{"compound": "amorphous ternary oxide containing indium and gallium in a mole ratio of 1 to 5", "system": "In atom (neighbours O at 2.08, 2.12, 2.13, 2.17, 2.23 and 2.35 Å; nearest metal Ga at 2.90 Å; 2.51 Å from the defect) at interstitial H (charge +1; as a hydroxyl; nearest metals Ga at 2.4 Å, Ga at 2.5 Å, In at 2.5 Å, Ga at 2.7 Å and Ga at 3.3 Å)", "method": "r²SCAN", "remark": "such values missed their lab check, which had only other elements; a learned potential made the glass", "QCC C_Q for In-115 [MHz]": 197, "η (EFG)": 0.30}